Relaxed structures from a DFT study of these cases:
- cleavage on the (001) plane of TiSi2 (Cmcm); C49 structure, axes a < c < b
- the (001) surface of TiSi2 (Cmcm); C49 structure, axes a < c < b, cut between atomic planes 1.78 Å apart, with Ti and Si outermost on both sides

They can include metastable forms, forms that only their symmetry keeps from distorting, and reference structures, such as a clean host or a free molecule. Many lattices were held, and may come from another functional. Learned potentials proposed many of the starting structures, and made any amorphous part.

A slab (20 Si and 10 Ti atoms), relaxed in r2SCAN with the first 9 atoms held:
30
Lattice="3.5258 0 0 1.7629 6.7619 0 0 0 30.3" pbc="T T F"
Ti 3.526 1.396 13.38
Si 1.763 3.385 13.38
Si 3.526 5.975 13.38
Si 1.763 0.787 15.163
Si 3.526 3.377 15.163
Ti 1.763 5.366 15.163
Ti 3.526 1.396 16.945
Si 1.763 3.385 16.945
Si 3.526 5.975 16.945
Si 3.526 6.226 6.212
Ti 3.526 1.294 6.433
Si 3.526 3.342 7.881
Ti 1.763 5.445 8.035
Si 1.763 0.877 8.106
Si 1.763 3.4 9.693
Si 3.526 5.974 9.815
Ti 3.526 1.403 9.874
Si 1.763 0.778 11.613
Si 3.526 3.38 11.565
Ti 1.763 5.373 11.598
Si 1.763 0.798 18.746
Si 3.526 3.367 18.737
Ti 1.763 5.365 18.722
Si 1.763 3.355 20.505
Si 3.526 6.015 20.532
Ti 3.526 1.351 20.554
Ti 1.763 5.298 22.215
Si 3.526 3.4 22.34
Si 1.763 0.51 22.557
Si 1.763 2.594 23.765

A slab (20 Si and 10 Ti atoms), relaxed in r2SCAN with the first 9 atoms held:
30
Lattice="3.5258 0 0 1.7629 6.7619 0 0 0 30.3" pbc="T T F"
Ti 3.526 1.396 13.38
Si 1.763 3.385 13.38
Si 3.526 5.975 13.38
Si 1.763 0.787 15.163
Si 3.526 3.377 15.163
Ti 1.763 5.366 15.163
Ti 3.526 1.396 16.945
Si 1.763 3.385 16.945
Si 3.526 5.975 16.945
Si 1.763 3.442 6.279
Ti 3.526 1.469 6.429
Si 1.763 0.622 7.939
Si 3.526 3.408 7.963
Ti 1.763 5.361 8.092
Ti 3.526 1.382 9.82
Si 1.763 3.381 9.8
Si 3.526 5.976 9.825
Si 1.763 0.79 11.6
Si 3.526 3.367 11.577
Ti 1.763 5.364 11.603
Si 1.763 0.768 18.726
Si 3.526 3.397 18.729
Ti 1.763 5.383 18.714
Ti 3.526 1.38 20.472
Si 1.763 3.401 20.549
Si 3.526 6.036 20.579
Si 3.526 3.287 22.249
Ti 1.763 5.363 22.307
Si 1.763 0.94 22.387
Si 3.526 6.282 24.158

A slab (20 Si and 10 Ti atoms), relaxed in r2SCAN with the first 9 atoms held:
30
Lattice="3.5258 0 0 1.7629 6.7619 0 0 0 30.3" pbc="T T F"
Ti 3.526 1.396 13.38
Si 1.763 3.385 13.38
Si 3.526 5.975 13.38
Si 1.763 0.787 15.163
Si 3.526 3.377 15.163
Ti 1.763 5.366 15.163
Ti 3.526 1.396 16.945
Si 1.763 3.385 16.945
Si 3.526 5.975 16.945
Si 1.763 3.433 6.278
Ti 3.526 1.458 6.429
Si 1.763 0.618 7.94
Si 3.526 3.4 7.964
Ti 1.763 5.355 8.089
Ti 3.526 1.377 9.819
Si 1.763 3.375 9.801
Si 3.526 5.968 9.823
Si 1.763 0.788 11.599
Si 3.526 3.364 11.578
Ti 1.763 5.361 11.601
Si 1.763 0.796 18.746
Si 3.526 3.368 18.738
Ti 1.763 5.364 18.722
Si 1.763 3.354 20.507
Si 3.526 6.016 20.532
Ti 3.526 1.35 20.557
Ti 1.763 5.295 22.216
Si 3.526 3.399 22.339
Si 1.763 0.502 22.563
Si 1.763 2.589 23.765

A slab (20 Si and 10 Ti atoms), relaxed in r2SCAN with the first 9 atoms held:
30
Lattice="3.5258 0 0 1.7629 6.7619 0 0 0 30.3" pbc="T T F"
Ti 3.527 1.396 13.38
Si 1.764 3.385 13.38
Si 3.527 5.975 13.38
Si 1.764 0.787 15.163
Si 3.527 3.377 15.163
Ti 1.764 5.366 15.163
Ti 3.527 1.396 16.945
Si 1.764 3.385 16.945
Si 3.527 5.975 16.945
Si 1.764 3.439 6.278
Ti 3.527 1.468 6.429
Si 1.764 0.614 7.936
Si 3.527 3.405 7.962
Ti 1.764 5.357 8.093
Ti 3.527 1.38 9.818
Si 1.764 3.377 9.799
Si 3.527 5.971 9.825
Si 1.764 0.788 11.599
Si 3.527 3.366 11.576
Ti 1.764 5.361 11.602
Si 1.764 0.803 18.723
Si 3.527 3.37 18.744
Ti 1.764 5.364 18.712
Ti 3.527 1.402 20.52
Si 3.527 5.993 20.478
Si 1.764 3.377 20.588
Ti 1.764 5.44 22.184
Si 3.527 3.498 22.315
Si 1.764 0.569 22.432
Si 3.527 1.501 23.603

A slab (20 Si and 10 Ti atoms), relaxed in r2SCAN with the first 6 atoms held:
30
Lattice="3.5258 0 0 1.7629 6.7619 0 0 0 28.5" pbc="T T F"
Si 1.763 0.787 13.38
Si 3.526 3.376 13.38
Ti 1.763 5.365 13.38
Ti 3.526 1.396 15.163
Si 1.763 3.385 15.163
Si 3.526 5.974 15.163
Si 1.763 0.604 6.147
Si 3.526 3.384 6.254
Ti 1.763 5.389 6.342
Si 1.763 3.374 7.945
Ti 3.526 1.363 8.014
Si 3.526 5.981 8.043
Si 1.763 0.795 9.81
Si 3.526 3.363 9.785
Ti 1.763 5.361 9.83
Ti 3.526 1.391 11.601
Si 1.763 3.39 11.576
Si 3.526 5.983 11.597
Si 1.763 0.778 16.946
Ti 1.763 5.37 16.942
Si 3.526 3.371 16.967
Ti 3.526 1.4 18.713
Si 3.526 5.966 18.733
Si 1.763 3.398 18.758
Si 1.763 0.78 20.5
Ti 1.763 5.398 20.529
Si 3.526 3.387 20.598
Ti 3.526 1.372 22.201
Si 1.763 3.377 22.289
Si 3.526 6.157 22.396

A slab (40 Si and 20 Ti atoms), relaxed in r2SCAN with the first 12 atoms held:
60
Lattice="1.7629 6.7619 0 -7.0516 0 0 0 0 28.5" pbc="T T F"
Si -5.289 0.787 13.38
Si -1.763 0.787 13.38
Si -3.526 3.377 13.38
Si 0 3.377 13.38
Ti -5.289 5.366 13.38
Ti -1.763 5.366 13.38
Ti -3.526 1.396 15.163
Ti 0 1.396 15.163
Si -5.289 3.385 15.163
Si -1.763 3.385 15.163
Si -3.526 5.975 15.163
Si 0 5.975 15.163
Si -5.289 0.606 6.15
Si -1.763 0.606 6.15
Si -3.526 3.385 6.256
Si 0 3.385 6.256
Ti -5.289 5.388 6.344
Ti -1.763 5.388 6.344
Si -5.289 3.375 7.948
Si -1.763 3.375 7.948
Ti -3.526 1.365 8.016
Ti 0 1.365 8.016
Si -3.526 5.985 8.044
Si 0 5.985 8.044
Si -5.289 0.798 9.812
Si -1.763 0.798 9.812
Si -3.526 3.365 9.787
Si 0 3.365 9.787
Ti -5.289 5.364 9.831
Ti -1.763 5.364 9.831
Ti -3.526 1.393 11.602
Ti 0 1.393 11.602
Si -5.289 3.391 11.576
Si -1.763 3.391 11.576
Si -3.526 5.984 11.598
Si 0 5.984 11.598
Si -5.289 0.778 16.945
Si -1.763 0.778 16.945
Ti -5.289 5.369 16.941
Ti -1.763 5.369 16.941
Si -3.526 3.37 16.966
Si 0 3.37 16.966
Ti -3.526 1.398 18.712
Ti 0 1.398 18.712
Si -3.526 5.964 18.731
Si 0 5.964 18.731
Si -5.289 3.396 18.755
Si -1.763 3.396 18.755
Si -5.289 0.777 20.499
Si -1.763 0.777 20.499
Ti -5.289 5.397 20.526
Ti -1.763 5.397 20.526
Si -3.526 3.387 20.595
Si 0 3.387 20.595
Ti -3.526 1.373 22.198
Ti 0 1.373 22.198
Si -5.289 3.377 22.287
Si -1.763 3.377 22.287
Si -3.526 6.156 22.393
Si 0 6.156 22.393

A slab (40 Si and 20 Ti atoms), relaxed in r2SCAN with the first 12 atoms held:
60
Lattice="1.7629 6.7619 0 -7.0516 0 0 0 0 28.5" pbc="T T F"
Si -5.288 0.788 13.38
Si -1.762 0.788 13.38
Si -3.525 3.377 13.38
Si 0.001 3.377 13.38
Ti -5.288 5.366 13.38
Ti -1.762 5.366 13.38
Ti -3.525 1.397 15.163
Ti 0.001 1.397 15.163
Si -5.288 3.386 15.163
Si -1.762 3.386 15.163
Si -3.525 5.976 15.163
Si 0.001 5.976 15.163
Si -0.171 1.117 5.402
Si -5.055 0.684 6.128
Si -0.023 3.361 6.182
Si -3.563 3.351 6.281
Ti -5.234 5.416 6.349
Ti -1.849 5.312 6.383
Si -1.762 3.329 7.945
Si -0.023 6.197 7.87
Si -5.308 3.397 7.961
Ti -3.572 1.395 8.096
Ti 0.073 1.375 8.089
Si -3.527 6.005 8.062
Si -1.765 0.763 9.802
Si -3.53 3.383 9.803
Si -0.005 3.385 9.79
Ti -5.313 5.382 9.81
Ti -1.753 5.37 9.815
Si -5.277 0.794 9.862
Ti -3.52 1.397 11.614
Ti -0.005 1.397 11.6
Si -5.29 3.393 11.574
Si -1.763 3.391 11.577
Si -3.53 5.962 11.602
Si -0.002 5.977 11.601
Si -5.285 0.786 16.942
Si -1.757 0.801 16.941
Ti -5.282 5.366 16.943
Ti -1.767 5.366 16.929
Si -3.524 3.372 16.966
Si 0.003 3.37 16.969
Ti -3.535 1.393 18.728
Ti 0.025 1.382 18.733
Si -1.757 3.38 18.74
Si -3.523 6 18.741
Si -0.01 5.969 18.681
Si -5.282 3.379 18.753
Ti -1.716 5.368 20.447
Si -1.76 0.758 20.481
Ti -5.36 5.388 20.454
Si -3.526 3.434 20.598
Si 0.02 3.366 20.582
Si -5.264 0.566 20.673
Ti -0.053 1.347 22.194
Ti -3.438 1.451 22.16
Si -1.724 3.413 22.262
Si -5.264 3.403 22.361
Si -0.232 6.079 22.415
Si -5.116 5.646 23.141

A slab (40 Si and 20 Ti atoms), relaxed in r2SCAN with the first 18 atoms held:
60
Lattice="1.7629 6.7619 0 -7.0516 0 0 0 0 30.3" pbc="T T F"
Ti -3.526 1.396 13.38
Ti 0 1.396 13.38
Si -5.289 3.385 13.38
Si -1.763 3.385 13.38
Si -3.526 5.975 13.38
Si 0 5.975 13.38
Si -5.289 0.787 15.163
Si -1.763 0.787 15.163
Si -3.526 3.377 15.163
Si 0 3.377 15.163
Ti -5.289 5.366 15.163
Ti -1.763 5.366 15.163
Ti -3.526 1.396 16.945
Ti 0 1.396 16.945
Si -5.289 3.385 16.945
Si -1.763 3.385 16.945
Si -3.526 5.975 16.945
Si 0 5.975 16.945
Si 0 6.146 6.199
Si -5.32 3.299 6.274
Si -1.733 3.398 6.295
Ti -3.438 1.406 6.405
Ti -0.09 1.409 6.4
Si -5.289 0.619 7.908
Si -3.53 3.424 7.904
Si 0.003 3.376 7.982
Ti -5.334 5.371 8.039
Si -1.76 0.78 8.097
Ti -1.718 5.378 8.053
Ti -3.542 1.393 9.814
Ti 0.015 1.385 9.833
Si -5.286 3.391 9.789
Si -1.764 3.393 9.801
Si -3.528 5.975 9.792
Si 0.003 5.964 9.847
Si -5.285 0.774 11.6
Si -1.767 0.792 11.603
Si -3.53 3.371 11.574
Si 0.002 3.373 11.577
Ti -5.284 5.364 11.601
Ti -1.768 5.363 11.603
Si -5.29 0.797 18.727
Si -1.761 0.8 18.725
Si -3.527 3.373 18.742
Si -0.004 3.375 18.744
Ti -5.291 5.358 18.696
Ti -1.763 5.366 18.715
Ti -3.531 1.393 20.538
Ti 0.004 1.372 20.515
Si -3.537 5.989 20.491
Si 0.017 6.004 20.487
Si -5.287 3.392 20.576
Si -1.769 3.372 20.59
Ti -5.28 5.437 22.192
Ti -1.774 5.389 22.159
Si -3.549 3.398 22.288
Si 0.013 3.502 22.307
Si -5.162 0.606 22.435
Si -1.882 0.594 22.429
Si 0.005 1.489 23.506
